Simulation summary

Within PBEsol + Kubo-Greenwood, Al lattice sites left vacant at random in Al₂Cu in No. 140 (c = 6.2/100 per lattice site, or 9% relative to Al sites only, static ions, directional average) (remark: not checked against measurements) is found to have a residual resistivity of 25.5 μΩ cm and a residual resistivity per defect concentration of 4.1 μΩ cm per % of sites.